DFT results

* Br2 Cl3 K5 (11-20) in R-3m, No. 166, 9.0 Å slab: PBE+D3 electron affinity χ 1.54 eV